Calculated properties

Within r2SCAN+rVV10, a Si atom (in F3Si; bonded to 3 F, and to Ta of the surface) of reacted SiF4 (split into F3Si (on Ta) and F (on Ta)) on bare Ta(110) (coverage 0.81 per nm²) (remark: other products may be lower) is found to have a shortest Si–F bond length of 1.58 Å, a max. Si-F bond distance of 1.71 Å, an adsorbate–surface Si–Ta bond length of 2.54 Å and a z − z(top heavy atom of the adsorbate-free surface) of 2.2 Å.